1. corundum alumina, phosphorus diffusing interstitially, charge state +5: HSE06 (remark: r2SCAN's barrier changed by +0.91 eV from the smaller supercell to the larger, so it may not be converged in the cell's size; r2SCAN's value in the smaller cell, where this and the later corrections are taken, differs from the larger cell's by 0.93 eV; this method missed its lab check) migration energy for three-dimensional diffusion 3.70 eV
2. anatase titanium dioxide (I4_1/amd), gallium diffusing interstitially, charge state +3: HSE06 migration barrier in all three dimensions 0.91 eV